{"compound": "ordered PtS₀.₅Se₁.₅", "system": "neutral Vac_Se defect (site 6 of 6) in a sheet, 36-atom supercell, elemental reference states", "method": "r2SCAN", "defect formation energy [eV]": 2.1}
{"compound": "orthorhombic Nb₄VC₂N₃", "space_group": "Amm2", "system": "neutral Va_N defect (site 3 of 3), 50-atom supercell, elemental reference states", "method": "PBEsol", "defect formation energy [eV]": 3.2}
{"compound": "tetragonal Y₂RuNi₃Ga₄ intermetallic", "space_group": "P4̄m2", "system": "neutral Ru_Y defect, 30-atom supercell, elemental reference states", "method": "optB88-vdW", "remark": "doubtful: it includes the strain energy of another functional's geometry", "defect formation energy [eV]": 3.8}
{"compound": "hexagonal Zr₅CSb₃", "space_group": "P6₃/mcm", "system": "neutral Oᵢ defect, 36-atom supercell, elemental reference states", "method": "PBEsol", "defect formation energy [eV]": -2.2}
{"compound": "tetragonal hafnium copper arsenide (Hf₂CuAs₄)", "space_group": "P4̄m2", "system": "neutral As_Cu defect, 28-atom supercell, elemental reference states", "method": "rev-vdW-DF2", "remark": "doubtful: it includes the strain energy of another functional's geometry", "defect formation energy [eV]": 2.4}
{"compound": "tetragonal radium magnesium fluoride (Ra₂MgF₆)", "space_group": "I4/mmm", "system": "neutral Vac_Ra defect, 45-atom supercell, elemental reference states", "method": "HSE06", "remark": "doubtful: it includes the strain energy of another functional's geometry", "defect formation energy [eV]": 14.5}
{"compound": "monoclinic cesium rubidium silver phosphide (Cs₃RbAg₂P₂)", "space_group": "Pm", "system": "neutral Vac_P defect (9-fold site), 32-atom supercell, elemental reference states", "method": "SCAN+rVV10", "remark": "doubtful: it includes the strain energy of another functional's geometry", "defect formation energy [eV]": 3.1}
{"compound": "Ti5Hf2C2N5", "space_group": "P-1", "system": "neutral N vacancy (next to 3 Hf and 3 Ti), 28-atom cell, from the pure elements", "method": "r2SCAN", "remark": "doubtful", "defect formation energy [eV]": 3.3}
{"compound": "HfTiN2", "space_group": "R-3m", "system": "neutral Hf vacancy, 28-atom cell, from the pure elements", "method": "HSE06", "remark": "doubtful: it includes the strain energy of another functional's geometry", "defect formation energy [eV]": 1.6}
{"compound": "ZrTa3C4", "space_group": "R-3m", "system": "neutral O interstitial, 32-atom cell, from the pure elements", "method": "LDA", "remark": "doubtful: it includes the strain energy of another functional's geometry", "defect formation energy [eV]": 0.4}
{"compound": "orthorhombic Al₇As₄Sb₃", "space_group": "Imm2", "system": "neutral Al_Sb defect (site 2 of 2), 28-atom supercell, elemental reference states", "method": "MACE-MPA-0 (machine-learned potential)", "defect formation energy [eV]": 1.7}
{"compound": "monoclinic CaY₂Cu₂Al₇ intermetallic", "space_group": "C2/m", "system": "neutral Vac_Y defect, 36-atom supercell, elemental reference states", "method": "MACE-MPA-0 (machine-learned potential)", "defect formation energy [eV]": 2.5}
{"compound": "monoclinic In₅NP₂As₂", "space_group": "Cm", "system": "neutral Vac_In defect (site 3 of 5), 30-atom supercell, elemental reference states", "method": "HSE06", "remark": "doubtful: it includes the strain energy of another functional's geometry", "defect formation energy [eV]": 3.2}
{"compound": "monoclinic ordered In₀.₄Ga₀.₆P", "space_group": "C2", "system": "neutral Vac_P defect (site 1 of 3), 30-atom supercell, elemental reference states", "method": "HSE06", "remark": "doubtful: it includes the strain energy of another functional's geometry", "defect formation energy [eV]": 3.4}
{"compound": "orthorhombic iridium cobalt silicide (Ir₃CoSi₂)", "space_group": "Pmc2₁", "system": "neutral Co_Ir defect (next to 8 Ir and 5 Si), 24-atom supercell, elemental reference states", "method": "r2SCAN", "defect formation energy [eV]": 0.1}
{"compound": "tetragonal yttrium nickel copper phosphide (Y₂Ni₄CuP₃)", "space_group": "P4̄m2", "system": "neutral Vac_Cu defect, 40-atom supercell, elemental reference states", "method": "MACE-MPA-0 (machine-learned potential)", "defect formation energy [eV]": -0.4}